{"compound": "alpha-Ga2O3", "space_group": "R-3c", "system": "Al on Ga's site, neutral", "method": "PBEsol", "on-site force constant of Al (softest direction) [eV/Å²]": 15.5, "on-site force constant of Al (intermediate direction) [eV/Å²]": 17.7, "on-site force constant of Al (stiffest direction) [eV/Å²]": 17.7}
{"compound": "zinc-blende GaAs", "space_group": "F-43m", "system": "interstitial Al, charge +1", "method": "r2SCAN", "on-site force constant of Al (softest direction) [eV/Å²]": 7.6, "on-site force constant of Al (intermediate direction) [eV/Å²]": 7.6, "on-site force constant of Al (stiffest direction) [eV/Å²]": 12.2}
{"compound": "AlAs", "method": "PBEsol", "on-site force constant of Al (in any direction) [eV/Å²]": 9.6}
{"compound": "ZnInGaO4", "space_group": "R3m", "system": "Al on Zn's site, ordered model, charge +1", "method": "PBEsol", "remark": "its small supercell probably lowers the symmetry", "on-site force constant of Al (softest direction) [eV/Å²]": 16.7, "on-site force constant of Al (intermediate direction) [eV/Å²]": 22.4, "on-site force constant of Al (stiffest direction) [eV/Å²]": 22.4}
{"compound": "β-N4Si3", "system": "Si-site Al, charge -1", "method": "r2SCAN", "on-site force constant of Al (softest direction) [eV/Å²]": 24.1, "on-site force constant of Al (intermediate direction) [eV/Å²]": 26.6, "on-site force constant of Al (stiffest direction) [eV/Å²]": 29.4}
{"compound": "zincblende Ge0.5Si0.5", "system": "Al in an interstitial position, ordered model, charge +1", "method": "PBEsol", "remark": "from a small supercell, whose images affect the defect strongly", "on-site force constant of Al (in any direction) [eV/Å²]": 7.2}